Simulation summary

Sr5P3F [P63/mcm], electrons as charge carriers by HSE06+SOC => thermopower S with 1e+18 carriers/cm³ at 300 K -598 μV/K, thermopower S with 1e+19 carriers/cm³ at 300 K -400 μV/K, thermopower S with 1e+20 carriers/cm³ at 300 K -208 μV/K, thermopower S with 1e+21 carriers/cm³ at 300 K -47 μV/K
CrAu8Ga2 [C2/m] by r²SCAN+SOC => μ₀H_K 1.6 T
lutetium niobate [C2/m], at T = 300 K by r2SCAN => κL 4.9 W/m-K, isotopically pure κph 4.9 W/m-K, κph with boundary scattering for 100 nm grains 4.1 W/m-K, phonon thermal diffusivity Dph 2.3 mm²/s, specific-heat-weighted anharmonic phonon linewidth in percent of frequency 3.3
Ca6GaN5 [P63/mcm] by r2SCAN => valence-band Fröhlich constant 3.44, binding energy of the hole polaron 202 meV, m_pol (holes) 8.8 mₑ
MgHgSn2P4 [I-4], P vacancy (V_P) by DD-RSH-CAM => ε(1+/0) − Ev 0.64 eV, Ec − ε(1+/0) 0.74 eV, ε(0/1-) − Ev 0.89 eV, Ec − ε(0/1-) 0.49 eV
LaV2O6(IO3) [Pbcm], Si on V's site, site 4c at 0.47 0.25 0, in equilibrium with the phases into which the crystal would decompose by r²SCAN with HSE06 band edges (remark: further charges may be stable) => formation energy at the VBM for charge state 0 1.94 eV, formation energy at the VBM for charge state -1 3.33 eV
ZnAl10O16 [R3m], Al on the Zn site (Al_Zn), at the defect's most favorable μ limit by r²SCAN with HSE06 band edges => ΔHf (EF = E_VBM + Eg/2) -0.54 eV
NbCo2Ir [P4/mmm] by r2SCAN => asymmetry parameter of the electric field gradient at Co 0.42